Simulation summary

[r2SCAN meta-GGA] InGaZnO4 (amorphous), In atom (bonded to 5 O; 3.52 Å from the defect) at an O vacancy holding one H (charge +1; as H on metal; the missing O was bonded to 1 In, 1 Ga and 1 Zn; nearest metals In at 1.9 Å, Ga at 2.3 Å, Zn at 2.4 Å, In at 2.8 Å and In at 3.4 Å) (remark: not checked against measurements; a learned potential made the glass; without the cell's charged background, about 0.2 eV higher per unit of positive charge; with the core hole its sign may differ): initial-state In 1s core-level binding energy shift relative to the In average in the defect-free film = 0.21 eV, initial-state contribution to the In 1s binding energy shift, referenced to the same atom with no defect present = 0.05 eV